* the reaction Rh(CH3C(O)CHC(CH2)O)(acac)* → Rh(acac)* + CH3C(O)CHC(CH2)O* on Rh(100), acac: acetylacetonate: r2SCAN+rVV10//rev-vdW-DF2 (remark: the same calculation in rev-vdW-DF2 missed its lab check; DFT didn't follow the whole path) activation energy (Ea) relative to the adsorbed reactant state 1.29 eV